formula	symmetry	method	formation energy from the elements [eV per atom]
P1 Sc2 Se1	P4/mmm	mBEEF	-1.7
ordered AuAl0.5Ga0.5S2	I-4	HSE06	-0.6
Ta2 Ti1 W3	Cmmm	HSE06	0.0
As1 Pd5 Zn1	P4/mmm	PBEsol	-0.4
Mg1 Pd1 Te1	F-43m	LAK	-0.6
Co1 Fe2 Ni2 Pt1	P4mm	PET-OMat-S (machine-learned potential)	0.0
ZnCdAl4O8	C2/m	MACE-MPA-0 (machine-learned potential)	-2.5
C1 In1 Ti2 Zr1	P4/mmm	N12	-0.6
ordered Rb2S0.5Se0.5	P4/mmm	PET-MAD-S 1.6 (machine-learned potential)	-1.2
C2 Nb1 Zr2	C2/c	r²SCAN+SOC	-0.8
TaMoZnPt	Pmmm	MS-PBEl	-0.3
W3TiC4	Cmm2	PBEsol	-0.2